Simulation summary

We ran HSE06 on Ta2WTiC4 [I-4m2] and found that its electronic density of states near the Fermi level (within about 0.2 eV) is 0.286 states/eV per atom.